{"formula": "clean Si(001)-2x1, Sb top layer", "case": "neutral Ge atom on Si's site, surface cell area 2.36 nm²", "xc": "HSE06-D3(BJ)//r2SCAN+rVV10", "remark": "r2SCAN+rVV10 missed its lab check; includes a rearrangement of the surface", "segregation energy to the 3rd atomic layer from the 9th, under a dimer row (negative = energetically favored) [eV]": 0.05}
{"formula": "clean Si(001)-2x1", "case": "neutral Al atom on Si's site, surface cell area 2.36 nm²", "xc": "HSE06-D3(BJ)//r2SCAN+rVV10", "remark": "r2SCAN+rVV10 missed its lab check; includes a rearrangement of the surface; its electronic state is in doubt; may include the trapping of the dopant's carrier", "segregation energy to the 3rd atomic layer from the 9th, under a dimer row (negative = energetically favored) [eV]": -0.94, "ΔE(9→4) under a dimer row, negative when favorable [eV]": -0.40}